DFT results

[r2SCAN+rVV10] FrZnSbTe3 (Cmcm): imaginary part of the dielectric constant due to interband transitions at 0.5 eV = 17, imaginary part of the dielectric constant due to interband transitions at 0.75 eV = 10, imaginary part of the dielectric constant due to interband transitions at 1 eV = 6.6, imaginary part of the dielectric constant due to interband transitions at 1.25 eV = 2.0, imaginary part of the dielectric constant due to interband transitions at 1.5 eV = 8.0, imaginary part of the dielectric constant due to interband transitions at 2 eV = 4.5
[r2SCAN meta-GGA] Ca3PdAl3Si2 (P-62m): imaginary part of the dielectric constant due to interband transitions at 3 eV = 15, imaginary part of the dielectric constant due to interband transitions at 5 eV = 7.1
[r2SCAN meta-GGA] Ag₂AuMg₂Sc₂Zn (P-4m2): imaginary part of the dielectric constant due to interband transitions at 0.5 eV = 87, imaginary part of the dielectric constant due to interband transitions at 0.75 eV = 49, imaginary part of the dielectric constant due to interband transitions at 1 eV = 27, imaginary part of the dielectric constant due to interband transitions at 1.25 eV = 18, imaginary part of the dielectric constant due to interband transitions at 1.5 eV = 9.8, imaginary part of the dielectric constant due to interband transitions at 2 eV = 7.9
[r2SCAN meta-GGA] CoFeHfZr (F-43m): imaginary part of the dielectric constant due to interband transitions at 0.5 eV = 38, imaginary part of the dielectric constant due to interband transitions at 0.75 eV = 17, imaginary part of the dielectric constant due to interband transitions at 1 eV = 15, imaginary part of the dielectric constant due to interband transitions at 1.25 eV = 14, imaginary part of the dielectric constant due to interband transitions at 1.5 eV = 14, imaginary part of the dielectric constant due to interband transitions at 2 eV = 23
[r2SCAN meta-GGA] CaPd₃Si₂ (P6/mmm): imaginary part of the dielectric constant due to interband transitions at 0.5 eV = 50, imaginary part of the dielectric constant due to interband transitions at 0.75 eV = 33, imaginary part of the dielectric constant due to interband transitions at 1 eV = 28, imaginary part of the dielectric constant due to interband transitions at 1.25 eV = 23, imaginary part of the dielectric constant due to interband transitions at 1.5 eV = 18, imaginary part of the dielectric constant due to interband transitions at 2 eV = 9.8
[r2SCAN meta-GGA] AuPt₂Y₂ (P4/mbm): imaginary part of the dielectric constant due to interband transitions at 3 eV = 13, imaginary part of the dielectric constant due to interband transitions at 5 eV = 7.7
[r2SCAN meta-GGA] AsAu₃Sn₄ (Cmmm): imaginary part of the dielectric constant due to interband transitions at 3 eV = 7.6, imaginary part of the dielectric constant due to interband transitions at 5 eV = 2.8
[r2SCAN meta-GGA] Ag₁₅AuIn₄ (P4/mmm): imaginary part of the dielectric constant due to interband transitions at 3 eV = 4.4, imaginary part of the dielectric constant due to interband transitions at 5 eV = 3.4
[r2SCAN meta-GGA] SrLa3Ru (Pm-3m): imaginary part of the dielectric constant due to interband transitions at 3 eV = 14, imaginary part of the dielectric constant due to interband transitions at 5 eV = 3.4
[r2SCAN meta-GGA] Ga₃Ir₄Sc (P4/mmm): imaginary part of the dielectric constant due to interband transitions at 3 eV = 18, imaginary part of the dielectric constant due to interband transitions at 5 eV = 12
[r2SCAN meta-GGA] In₄Sc₃Ti (P4/mmm): imaginary part of the dielectric constant due to interband transitions at 0.5 eV = 41, imaginary part of the dielectric constant due to interband transitions at 0.75 eV = 31, imaginary part of the dielectric constant due to interband transitions at 1 eV = 23, imaginary part of the dielectric constant due to interband transitions at 1.25 eV = 17, imaginary part of the dielectric constant due to interband transitions at 1.5 eV = 16, imaginary part of the dielectric constant due to interband transitions at 2 eV = 16
[r2SCAN meta-GGA] B₃CHf₃ (Cmcm): imaginary part of the dielectric constant due to interband transitions at 3 eV = 16, imaginary part of the dielectric constant due to interband transitions at 5 eV = 8.6